Calculated properties

When an H atom (neighbours Zn at 1.86 Å (which has 4 O), In at 1.98 Å (4 O), In at 2.23 Å (6 O); nearest O at 2.44 and 2.57 Å) at interstitial H (charge -1; as H on metal; nearest metals Zn at 1.9 Å, In at 2.0 Å, In at 2.2 Å, Zn at 3.2 Å and Ga at 3.3 Å) in amorphous In-Ga-Zn oxide (In:Ga:Zn = 5:1:6) is calculated with r²SCAN (remark: such values missed their lab check, which had only other elements; a learned potential made the glass; usually not the lowest form at this charge), the ²H quadrupole coupling constant C_Q is 0.038 MHz and the quadrupolar asymmetry parameter ηQ is 0.70.